Q: What does r²SCAN give for Cd2 Cu3 In3 S16 Si4 (No. 81)?
A: The shear modulus is 21 GPa and the Young's modulus is 55 GPa.

Q: What does r2SCAN+rVV10 give for Cs2WO(O2)F4 (P-1)?
A: The shear modulus is 12 GPa and the Young's modulus is 31 GPa.